Calculations on the (10-10) surface plane of Sc₃Cu₄Si₂ (scandium copper silicide) (#189) (11.0 Å film) with vdW-DF2 yield a N(E) within ~0.2 eV of EF of 0.600 states/eV per atom.